tetragonal La₂Mg₂Sb₂N (100) surface (space group I4/mmm), film thickness 9.1 Å
functional: PBEsol
computed band gap E_g: 0.00 eV